Hf(NEt2)4 adsorbed on dried amorphous SiO2, with strained, exposed Si and 1.4 free OH per nm² (coverage 0.34 per nm², intact) was studied in HSE06-D3//r²SCAN+rVV10 (remark: the same calculation in r2SCAN+rVV10 missed its lab check; one small patch, and a learned potential made the glass; the surface is metastable, as it has a lower form; at best metastable, as a reacted form is lower in r2SCAN+rVV10), where its adsorption energy (negative if bound) equals -1.61 eV.